r2SCAN gives HfPdCu (space group I4mm) a √⟨v_F²⟩ of 5.79 10⁵ m/s, an ω_p,a of 4.70 eV, a plasma frequency along the b axis of 4.70 eV and an unscreened plasma frequency along c of 3.94 eV.
r2SCAN gives SnNi₂Er₂ (space group P4/mbm, no. 127) a √⟨v_F²⟩ of 4.86 10⁵ m/s.
r2SCAN gives Ag₂SrLi (space group P6₃/mmc, no. 194) a √⟨v_F²⟩ of 7.77 10⁵ m/s, an ω_p,a of 4.80 eV, a plasma frequency along the b axis of 4.80 eV and an unscreened plasma frequency along c of 4.83 eV.
r2SCAN gives ZnZr₄Si (space group P4/mcc, no. 124) a √⟨v_F²⟩ of 2.80 10⁵ m/s, an ω_p,a of 2.88 eV, a plasma frequency along the b axis of 2.88 eV and an unscreened plasma frequency along c of 3.89 eV.
r2SCAN predicts that NiNb₂As (space group P2₁/m, no. 11) has a √⟨v_F²⟩ of 3.21 10⁵ m/s, an ω_p,a of 3.05 eV, a plasma frequency along the b axis of 3.70 eV and an unscreened plasma frequency along c of 2.60 eV.
r2SCAN gives CuAl2-type Mo₂B a √⟨v_F²⟩ of 4.87 10⁵ m/s, an ω_p,a of 5.54 eV, a plasma frequency along the b axis of 5.54 eV and an unscreened plasma frequency along c of 6.21 eV.
r2SCAN gives AlSc₂B₂ (space group P6̄m2, no. 187) a √⟨v_F²⟩ of 4.88 10⁵ m/s, an ω_p,a of 6.05 eV, a plasma frequency along the b axis of 6.05 eV and an unscreened plasma frequency along c of 3.62 eV.
r2SCAN predicts that GeNb₅Se₈ (space group C2/m, no. 12) has a √⟨v_F²⟩ of 2.61 10⁵ m/s, an ω_p,a of 1.24 eV, a plasma frequency along the b axis of 2.33 eV and an unscreened plasma frequency along c of 1.27 eV.
r2SCAN gives Zn₃Zr₃N (space group Fd3̄m, no. 227) a √⟨v_F²⟩ of 2.10 10⁵ m/s, an ω_p,a of 1.92 eV, a plasma frequency along the b axis of 1.92 eV and an unscreened plasma frequency along c of 1.92 eV.
r2SCAN gives SnIn₃ (space group C2/m, no. 12) a √⟨v_F²⟩ of 13.74 10⁵ m/s.
r2SCAN predicts that Ni₂SbTe (space group P6̄m2, no. 187) has a √⟨v_F²⟩ of 5.75 10⁵ m/s, an ω_p,a of 5.54 eV, a plasma frequency along the b axis of 5.54 eV and an unscreened plasma frequency along c of 5.15 eV.
r2SCAN gives Y₃N₂ (space group R3̄m, no. 166) a √⟨v_F²⟩ of 3.42 10⁵ m/s, an ω_p,a of 3.38 eV, a plasma frequency along the b axis of 3.38 eV, an unscreened plasma frequency along c of 1.45 eV and a r2SCAN mean in-plane plasma frequency ω_p,∥ of 3.38 eV.